Calculated properties

WC gives cubic Sn<sub>7</sub>Ge [P-43m, cubic] (remark: doubtful: it includes the strain energy of another functional's geometry) an energy of mixing from Ge and Sn in the Fd-3m structure of 18.11 meV/atom.